First-principles data

crystal  case  method  remark  trap level Et(-1/-2) referenced to EV of orthorhombic HfO2 [eV]
O vacancy with 2 La in place of 2 Hf beside it near the interface of orthorhombic HfO2(100) on amorphous SiO2  0.7 Å beyond interface 1, inside orthorhombic HfO2  DFT (r2SCAN)  one site in one model; a metastable level in HSE06; includes a wider rearrangement of the stack; the same calculation in HSE06 missed its lab check  4.09